First-principles data

crystal	space group	case	theory	remark	result
amorphous indium zinc oxide with an atomic In:Zn ratio of 1:5	-	Zn atom (bonded to 4 O; 3.79 Å from the defect) at interstitial H (charge +1; as a hydroxyl; nearest metals Zn at 2.3 Å, Zn at 2.4 Å, Zn at 2.8 Å, Zn at 2.8 Å and Zn at 2.8 Å)	r2SCAN	not checked against measurements; a learned potential made the glass; without the cell's charged background, about 0.2 eV higher per unit of positive charge; with the core hole its sign may differ	initial-state Zn 1s binding-energy shift (relative to its element's mean in the defect-free film) -0.07 eV; initial-state Zn 1s binding-energy shift (relative to the same atom without the defect) 0.05 eV
clean (1̄11)-oriented monoclinic HfO₂ surface	-	C atom (in C6H4N3; bonded to H and 2 C; one of 4 alike) of reacted benzotriazole (split into C6H4N3 (on Hf) and H (on O)), coverage 0.76 per nm²	PBEsol ΔSCF on r2SCAN+rVV10 geometries	its lab check passed, but had no case like this; other products may be lower	core-level C 1s binding energy (from the vacuum level of the adsorbate-free surface, calibrated to one measured line) 289.81 eV
amorphous In-Ga-Zn oxide (In:Ga:Zn = 5:1:3)	-	O atom (bonded to 1 Ga and 2 Zn; 2.57 Å from the defect) at an O vacancy holding two H (charge 0; as two H on metals; the missing O was bonded to 2 In and 2 Zn; nearest metals In at 2.1 Å, Zn at 2.3 Å, In at 2.4 Å, Zn at 2.6 Å and Zn at 3.7 Å)	r2SCAN	such values missed their lab check; a learned potential made the glass	quadrupole coupling C_Q of ¹⁷O 5.24 MHz; field-gradient asymmetry η 0.41
amorphous In-Ga-Zn oxide (In:Ga:Zn = 1:1:2)	-	O atom (bonded to 2 Ga and 1 Zn; 1.76 Å from the defect) at interstitial H (charge +1; as a hydroxyl; nearest metals Zn at 2.4 Å, Zn at 2.6 Å, Ga at 2.6 Å, In at 2.8 Å and Ga at 2.8 Å)	r2SCAN	such values missed their lab check; a learned potential made the glass	quadrupole coupling C_Q of ¹⁷O 3.88 MHz; field-gradient asymmetry η 0.29
Cl/Si₀.₅Ge₀.₅(100)-(2×1) at a coverage of 1 Cl per dimer atom	-	one impact of a neutral 35 eV Ar atom, incident along the normal, aimed at a point 0.1 Å from the highest atom, which is Cl, on a line that passes 0.10 Å from Cl 2.0 Å above the top and 0.75 Å from Ge at the top, slab at 0 K, at the moment of the greatest force on the projectile	RPBE on r2SCAN geometries	not checked against measurements; one trajectory, not a mean	potential energy (relative to the slab at rest and the projectile far away) 18.88 eV
gas-phase abstraction Si(CH3)3(N(CH3)2) + Cl → Si(CH2)(CH3)2(N(CH3)2) + HCl	-	-	PW6B95-D3(BJ)//ωB97X-D3(BJ)	the same calculation in ωB97M-V missed its lab check on activation energies; the saddle lies below the separated products	activation enthalpy at 298 K (from separated reactants, doublet path) -34.8 kJ/mol
N on Si's site with added H near the interface of pseudomorphic Si0.75Ge0.25 on Si(001)	-	0.3 Å into the Si0.75Ge0.25 from interface 1	r2SCAN	one site in one model; the passivant doesn't stay bonded at the defect; not checked against measurements	binding energy (positive if bound) relative to a free H atom (charge 0 before and after) 2.63 eV; binding energy (positive if bound) relative to a free H atom (Fermi level at the VBM of Si0.75Ge0.25) 2.63 eV; binding energy (positive if bound) relative to a free H atom (Fermi level at mid-gap of Si0.75Ge0.25) 2.63 eV; binding energy (positive if bound) relative to a free H atom (Fermi level at the CBM of Si0.75Ge0.25) 2.40 eV
orthorhombic Mo₂C	Pbcn, no. 60	O bound to the C vacancy, O next to 6 Mo	r2SCAN	-	Bader charge of O -1.30 e; Bader volume of O 8.3 Å³